Calculated properties

amorphous Al2O3 with 7.2 OH per nm², trimethylindium adsorbed, 1.11 nm² cell by r²SCAN+rVV10 (remark: includes a surface proton's move; one patch of a glass that a learned potential made; the slab has a lower form) → shortest distance from the molecule's In to the surface's O 2.29 Å, net Bader charge of the adsorbed molecule -0.04 e